First-principles data

At the PBEsol+D3 level, InAl3Ba2Se4Te4 (Pm) (remark: doubtful: it includes the strain energy of another functional's geometry) shows a ΔH_mix relative to BaAl2Se2Te2 (Cccm) and BaIn2Se2Te2 (Cccm) of 4.439 meV per atom.